Simulation summary

DLPNO-CCSD(T)/CBS//B3LYP-D4 plus ωB97M-V/SMD solvation run on cleavage of the Si–Si bond in the Si cluster model Si(OH)3-SiH3 by aqueous F⁻, 3 further explicit waters, etchant at 1 mol/L, associative path (remark: this method missed its lab check) finished: relative Gibbs energy of the pre-reactive complex (25 °C, separated reactants as zero) = 16.8 kJ/mol, relative Gibbs energy of TS1 (Si-F formation, 25 °C, separated reactants taken as zero) = 47.0 kJ/mol, Gibbs free energy of the first intermediate (adduct) relative to the separated reactants at 25 °C = 30.5 kJ/mol, free energy of the second transition state (Si–Si bond breaking) with respect to the isolated reactants at 25 °C = 55.3 kJ/mol, relative Gibbs energy ΔG of INT2 (bond cleaved, incoming group bound to the central atom, 25 °C, separated reactants as zero) = 23.2 kJ/mol, G_rel of the 3rd TS (H transfer, T = 25 °C, zero at separated reactants) = 27.4 kJ/mol
ωB97M-V/C-PCM//B3LYP-D4 run on the aqueous cleavage of the In-O bond of [In(OH)3-OSi(OH)3]⁻ (a cluster model of a silicate of In) by HCl, 3 further explicit waters, etchant at 1 mol/L, its parts already together, a path on which the metal first binds the new group (remark: this method missed its lab check; includes the metal's uptake of water; the metal may hold too few waters; forms with a further bridge, which can be much lower, were left out) finished: relative Gibbs energy of the pre-reactive complex (25 °C, separated reactants as zero) = -69.3 kJ/mol, relative Gibbs energy of TS1 (In-Cl formation, 25 °C, separated reactants taken as zero) = -66.3 kJ/mol, free energy of intermediate 1 (bond not yet cleaved, new ligand other than water bound to the metal) at 25 °C with respect to the separated reactants = -95.1 kJ/mol, TS2 free energy vs. free reactants (2 H transfers, 25 °C) = -57.9 kJ/mol, free energy of intermediate 2, with the bond unbroken and a new non-aqua ligand on the metal centre, relative to the isolated reactants at 25 °C = -82.6 kJ/mol, relative Gibbs energy of TS3 (In-O scission, 25 °C, separated reactants = 0) = -69.7 kJ/mol
r2SCAN-D4/SMD//B3LYP-D4 run on aqueous cleavage of the Si-O bond of Si(OH)3-OH by acetic acid, 3 further explicit waters, etchant at 1 mol/L, associative path (remark: this method missed its lab check) finished: relative Gibbs energy of the pre-reactive complex (25 °C, separated reactants as zero) = 11.7 kJ/mol, first transition-state free energy with respect to infinitely separated reactants (silicon–oxygen bond formation and hydrogen transfer, 25 °C) = 55.4 kJ/mol, Gibbs free energy of the first intermediate (adduct) relative to the separated reactants at 25 °C = 46.4 kJ/mol, relative free energy at 25 °C of the adduct formed as the second intermediate, with the sum of the isolated reactants set to zero = 46.3 kJ/mol, Gibbs free energy change ΔG on going from the separated reactants to the second TS (Si–O scission) at 25 °C = 60.7 kJ/mol, ΔGPC relative to isolated reactants (T = 25 °C) = 27.1 kJ/mol
ωB97M-V/C-PCM//B3LYP-D4 run on aqueous oxidation of the Si-Si bond of SiF-Si at a corner of a ten-atom cage cut from silicon and capped with H, as on a (111) face (a cluster model of silicon) by HO2⁻, 3 further explicit waters, etchant at 1 mol/L, multistep oxidation (remark: this method missed its lab check) finished: relative Gibbs energy of the pre-reactive complex (25 °C, separated reactants as zero) = 26.1 kJ/mol, first transition-state free energy with respect to infinitely separated reactants (silicon–oxygen bond formation and hydrogen transfer, 25 °C) = 43.8 kJ/mol, Gibbs free energy of the first intermediate (adduct) relative to the separated reactants at 25 °C = -17.2 kJ/mol, relative Gibbs energy ΔG of INT2 (bond cleaved, incoming group bound to the central atom, 25 °C, separated reactants as zero) = -3.7 kJ/mol, Gibbs energy of the third transition state relative to the separated reactants (Si-O forms, O-O breaks and H transfer, 25 °C) = 45.7 kJ/mol, ΔGPC relative to isolated reactants (T = 25 °C) = -512.4 kJ/mol
ωB97M-V/C-PCM//B3LYP-D4 run on aqueous cleavage of the Ge-Ge bond of Ge(OH)2-Ge on an edge of a ten-atom cage cut from germanium and capped with H, as on a (100) face (a cluster model of germanium) by HF, 3 further explicit waters, etchant at 1 mol/L, associative path (remark: this method missed its lab check) finished: relative Gibbs energy of the pre-reactive complex (25 °C, separated reactants as zero) = 13.9 kJ/mol, ΔG_TS1 vs. isolated reactants (Ge–F bond making plus 2 H transfers, T = 25 °C) = 73.5 kJ/mol, Gibbs free energy of the first intermediate (adduct) relative to the separated reactants at 25 °C = 74.2 kJ/mol, free energy of the second transition state (Ge–Ge bond breaking) with respect to the isolated reactants at 25 °C = 126.3 kJ/mol, relative Gibbs energy ΔG of INT2 (bond cleaved, incoming group bound to the central atom, 25 °C, separated reactants as zero) = 119.3 kJ/mol, G_rel of intermediate 3 (bond cleaved, new substituent on the central atom, 25 °C, zero at isolated reactants) = 127.9 kJ/mol
r2SCAN-D4/SMD//B3LYP-D4 run on oxidation of the Ge–Si bond in the SiGe cluster model Ge(SiH3)(OH)2-SiH3 by HO2⁻ in water, 3 further explicit waters, etchant at 1 mol/L, multistep oxidation (remark: this method missed its lab check) finished: relative Gibbs energy of the pre-reactive complex (25 °C, separated reactants as zero) = 14.8 kJ/mol, Gibbs free energy of the first intermediate (adduct) relative to the separated reactants at 25 °C = 4.2 kJ/mol, Gibbs energy of the second transition state relative to the separated reactants (Si-O forms and Ge-O breaks, 25 °C) = 20.7 kJ/mol, Gibbs energy of the second intermediate relative to the separated reactants (with the bond whole, 25 °C) = -0.6 kJ/mol, relative Gibbs energy of TS3 (Ge-Si scission, 25 °C, separated reactants = 0) = 6.6 kJ/mol, Gibbs energy of the third intermediate relative to the separated reactants (with the bond broken and nothing in its place, 25 °C) = -11.3 kJ/mol
ωB97M-V/SMD//B3LYP-D4 run on the aqueous cleavage of the Si-O bond of SiF3-OSiH3 (a cluster model of SiO2) by OH⁻, 3 further explicit waters, etchant at 1 mol/L, associative path (remark: this method missed its lab check) finished: relative Gibbs energy of the pre-reactive complex (25 °C, separated reactants as zero) = 32.9 kJ/mol, Gibbs free energy of the first intermediate (adduct) relative to the separated reactants at 25 °C = -77.8 kJ/mol, relative free energy of TS2 at 25 °C (Si-O bond formation, separated reactants taken as zero) = -52.5 kJ/mol, relative free energy at 25 °C of the adduct formed as the second intermediate, with the sum of the isolated reactants set to zero = -52.8 kJ/mol, G(TS3, 2 H transfers) − ΣG(isolated reactants) at 25 °C = -11.8 kJ/mol, relative Gibbs energy of intermediate 3 (adduct, 25 °C, separated reactants = 0) = -32.4 kJ/mol
LC-ωPBE-D3(BJ)/SMD//B3LYP-D4 run on the aqueous oxidation of the Si-Si bond of SiH2(OH)-Si(OH)3 (a cluster model of silicon) by H2O2, 3 further explicit waters, etchant at 1 mol/L, multistep oxidation (remark: this method missed its lab check) finished: relative Gibbs energy of the pre-reactive complex (25 °C, separated reactants as zero) = 16.0 kJ/mol, Gibbs free energy of the intermediate (adduct) relative to the separated reactants at 25 °C = 80.4 kJ/mol, second transition-state free energy at 25 °C for silicon–oxygen bond formation with hydrogen transfer and cleavage of the Si–Si and O–O bonds, referenced to infinitely separated reactants = 102.7 kJ/mol, ΔGPC relative to isolated reactants (T = 25 °C) = -562.9 kJ/mol